r²SCAN gives NiRhGe (#62) a 3d-projected local density of states at the Fermi level per eV per nickel atom of 0.79, a 4d-projected local density of states at the Fermi level per eV per rhodium atom of 0.82, a 4s-projected local density of states at the Fermi level per eV per germanium atom of 0.041 and a 4p-projected local density of states at the Fermi level per eV per germanium atom of 0.28. r²SCAN gives Ba<sub>6</sub>MgAg<sub>2</sub> (#71) a 5d-projected local density of states at the Fermi level per eV per barium atom of 0.91 and a 4d-projected local density of states at the Fermi level per eV per silver atom of 0.020. r2SCAN+rVV10 gives La<sub>3</sub>CuN (#127) a 5d-projected local density of states at the Fermi level per eV per lanthanum atom of 0.90, a 4f-projected local density of states at the Fermi level per eV per lanthanum atom of 0.068, a 3d-projected local density of states at the Fermi level per eV per copper atom of 0.14 and a 2p-projected local density of states at the Fermi level per eV per nitrogen atom of 0.046. r2SCAN+rVV10 gives Ru<sub>2</sub>I<sub>5</sub>Cl (#38) a 4d-projected local density of states at the Fermi level per eV per ruthenium atom of 0.27, a 5p-projected local density of states at the Fermi level per eV per iodine atom of 0.092 and a 3p-projected local density of states at the Fermi level per eV per chlorine atom of 0.043.